DFT results

tetragonal ZnAu₂Pd₂ in I4/mmm, No. 139
functional: SCAN
remark: doubtful: it includes the strain energy of another functional's geometry
heat of formation: -0.32 eV atom⁻¹

orthorhombic Rh₄Ti₂SiGe in Cmmm, No. 65
functional: HSE06
heat of formation: -1.09 eV atom⁻¹